Computed values

| compound | symmetry | case | functional | result |
|---|---|---|---|---|
| HgZnSeTe(11-20) | #156 | 12.9 Å film | PBEsol+D3(BJ) | CBM depth below vacuum 4.62 eV |
| ordered Ga0.375Al0.625P | #156 | S replacing P (S_P) (next to 2 Al and 2 Ga), 1 in 16 | LDA | theoretical largest eigenvalue gap in the neighborhood of the Fermi level 1.133 eV; theoretical highest occupied to lowest unoccupied eigenvalue gap 0.000 eV |